Simulation summary

Fe2Zn5 in P4/mbm by revTPSS => D_calc 7.92 g/cm^3, electronic density of states at the Fermi level N(EF) 0.42 per eV per atom